DFT results

| crystal | symmetry | theory | density [g/cm³] | cohesive energy [eV/atom] | states at Fermi level [per eV per atom] |
|---|---|---|---|---|---|
| SrTl₂ | P6₃/mmc | DFT-PBE | 8.32 | 2.22 | 0.30 |